Simulation summary

[r2SCAN] an O vacancy in a stack of amorphous SiO2 between TaN(001) electrodes with 4.0 more O per nm², 9.9 Å from the electrode's outer plane at interface 2, in the amorphous SiO2, at a site bonded to 2 Si, 8.0×10¹³ per cm² (remark: one site in one model; in the electrode's N vacancy, the O ends in a void beside the site; not checked against measurements): energy to transfer this site's O into an inner interstitial site of the electrode (negative if energetically favourable) = 4.30 eV, scavenging energy for moving this site's O into an existing N vacancy in the electrode (negative = favourable) = 4.20 eV